Calculated properties

formula  system  theory  remark  result
anatase TiO₂ supercell of 16 formula units with 1 Er and 1 Ta substituting for Ti  lowest-energy config. found, stress σ = 0, s.g. P1  DFT-PBEsol  not checked against measurements  lowest optical phonon frequency ω(Γ) for the 48-atom cell with no LO-TO correction 50 1/cm; highest optic-mode wavenumber at the Brillouin-zone centre (cell of 48 atoms, LO–TO splitting omitted) 882 1/cm
defective anatase TiO₂ (16 f.u. cell, 4 Ti → Sb, 1 Ti vacancy)  lowest-energy config. found, stress σ = 0, s.g. P1  DFT-PBEsol  not checked against measurements  lowest optical phonon frequency ω(Γ) for the 47-atom cell with no LO-TO correction 64 1/cm; highest optic-mode wavenumber at the Brillouin-zone centre (cell of 47 atoms, LO–TO splitting omitted) 931 1/cm
perovskite SrZrO3 with 1 In for Zr and 1 Nb for Zr in 8 formula units  lowest arrangement found, stress-free, space group P-1  DFT-PBEsol  not checked against measurements  lowest optical phonon frequency ω(Γ) for the 40-atom cell with no LO-TO correction 67 1/cm; highest optic-mode wavenumber at the Brillouin-zone centre (cell of 40 atoms, LO–TO splitting omitted) 777 1/cm
(In, H) co-doped rutile TiO₂ (2 Ti-site In and 2 interstitial H in 8 f.u.)  unstressed, most stable arrangement identified, Pm space group  DFT-PBEsol  not checked against measurements  lowest optical phonon frequency ω(Γ) for the 26-atom cell with no LO-TO correction 72 1/cm; highest optic-mode wavenumber at the Brillouin-zone centre (cell of 26 atoms, LO–TO splitting omitted) 3232 1/cm